Calculated properties

formula  space group  method  result
Sn3TeSeS2  No. 2  DFT-PBEsol  mean nearest-neighbour (NN) distance of selenium for a coordination number of 5 2.969 angstrom
Ge5Se3S3  Cm  DFT-PBEsol  mean nearest-neighbour (NN) distance of selenium for a coordination number of 5 2.693 angstrom; mean nearest-neighbour (NN) distance of sulfur for a coordination number of 5 2.624 angstrom